FeTi2Si2 in C2/m, (010) surface, 3.7 Å film by r²SCAN => avg. NN distance rNN 2.331 Å, extent of the slab's atomic coordinates along the surface normal 2.690 Å, minimum interatomic distance 2.268 Å
ZnCaO2 in P3_121, #152, (10-10) slab, film 15.7 angstroms in thickness by PBEsol => valence band maximum below the vacuum level 4.68 eV
In4Ba3Ge2 in C2/m, #12, (010) slab, film 7.1 angstroms in thickness by PBEsol => DOS near EF (about ±0.2 eV) 0.521 states/eV per atom
Ga4In3PAs6 in Cm, #8, Si-on-Ga substitution (SiGa) (site 3 of 4), substituted fraction x = 1/12 by WC (remark: doubtful: it includes the strain energy of another functional's geometry) => substitution energy E_sub 1.16 eV
M-type TaGdO4, Na-on-Ta substitution (NaTa), substituted fraction x = 1/4 by HSE06 (remark: doubtful: it includes the strain energy of another functional's geometry) => substitution energy E_sub 14.60 eV
Mo2NbS5Se in Cm, #8, 2D sheet, N = 2 layers by N12 (remark: doubtful) => work function 5.47 eV
V9Te8 in P1, #1 by HSE06 => calculated E_gap 0.00 eV
AuPdPt2Mg4 in R-3m, #166 by r²SCAN => unit cell dimension a 4.489 Å, c-axis lattice parameter 22.02 Å
Pd3PtLa4 in Pmm2, #25 by r²SCAN+rVV10 => DOS near EF (about ±0.4 eV) 0.725 states/eV per atom
MoVSe2Te2 in P3m1, Sc substituting for V, 1 in 4 by HSE06 (remark: doubtful: it includes the strain energy of another functional's geometry) => substitution energy E_sub -0.95 eV
Sc5NO5 in C2/m, #12, (100) slab, film 4.7 angstroms in thickness by PBEsol => work function 2.25 eV
Ga3AlSeTe5 in Cm, (010) surface, 8.3 Å film by PBEsol => valence band maximum below the vacuum level 5.30 eV
Cu8Sb, thin (110)-oriented layer, approx. thickness 11 Å, Au instead of the outermost Cu by MS1 => work function 5.41 eV
FeScSi in P4/nmm, #129 by HSEsol => DOS near EF (about ±0.4 eV) 0.457 states/eV per atom
Ba3SeO6 in R-3, #148, Sr-on-Ba substitution (SrBa) (6-fold site), substituted fraction x = 1/9 by PBEsol+D3(BJ) (remark: doubtful: it includes the strain energy of another functional's geometry) => substitution energy E_sub -0.80 eV
CuNdSi in P6_3/mmc, #194, (11-20) slab, film 4.1 angstroms in thickness by PBEsol => magnetic moment per atom 1.06 μB/atom
Zn3SSe2 in P3m1, #156, Te-on-S substitution (TeS) (site 2 of 2), substituted fraction x = 1/8 by r²SCAN => calculated largest energy gap near the Fermi level 1.946 eV, calculated electronic gap between occupied and empty levels 1.946 eV
AuPd3Mg4 in R-3m, #166 by r²SCAN => DOS near EF (about ±0.2 eV) 0.320 states/eV per atom
Al8NiZr2 in P4/mmm, #123 by r²SCAN+rVV10 => DOS near EF (about ±0.4 eV) 0.347 states/eV per atom
MgCdSe2 in Cm by HSE06 => calculated largest energy gap near the Fermi level 2.457 eV, calculated electronic gap between occupied and empty levels 2.457 eV
Pt9Y2Sb in P4/mmm, #123, Ti-on-Y substitution (TiY), substituted fraction x = 1/4 by r²SCAN+SOC => substitution energy E_sub 0.62 eV
Cd4Pb3S5Se2 in P1, #1, Sn-on-Pb substitution (SnPb) (site 3 of 3), substituted fraction x = 1/6 by HSE06 => calculated largest energy gap near the Fermi level 1.276 eV, calculated electronic gap between occupied and empty levels 1.276 eV
RuTaO4 in I4_1md, #109, (100) slab, film 10.2 angstroms in thickness by PBEsol (remark: doubtful) => surface energy per unit area 1.31 J m-2
Bi3Pt4SbSe4 in Cm, #8 by BEEF-vdW (remark: doubtful: the average over energy may be far from the value at the Fermi level itself, and can even change the other way) => DOS near EF (about ±0.4 eV) 0.439 states/eV per atom